* ThNa2As2 in P-3m1, neutral thorium vacancy, 45-atom cell, from the pure elements: LDA (remark: doubtful: it includes the strain energy of another functional's geometry) energy of formation 7.47 eV
* Zn8Pt2Mn (0 1 0) surface in Immm, 7.0 Å film: HSE06 (remark: not the ground state) electronic DOS in a window of about ±0.2 eV centered on the Fermi energy 0.287 states/eV per atom, spin polarisation in the vicinity of the Fermi level -7.06 %, highest spin moment of any atom 4.355 Bohr magnetons